First-principles data

TlInH₂S₂ (space group P1̄, triclinic) by rVV10 -> mean distance from Tl to its 4 nearest neighbours 2.784 Å